r2SCAN gives self-trapped holes (a peroxide at charge +2) in amorphous In-Ga-Zn oxide (In:Ga:Zn = 1:1:2) (remark: a learned potential made the glass; not checked against measurements, and a related check on crystals missed) a standard deviation over sites at the top of the valence band of the transition level above valence band (+2/0) of 0.13 eV.